r2SCAN gives YPd6Cu6 (space group Immm) a compression modulus of 159 GPa. r2SCAN gives WPt2Au (space group P4/mmm) a compression modulus of 232 GPa. r2SCAN+rVV10 gives ordered Mg0.5Cd0.5Se (space group P3m1) a compression modulus of 52 GPa. r2SCAN predicts that Sc3MgIn4 (space group I4/mmm) has a compression modulus of 67 GPa.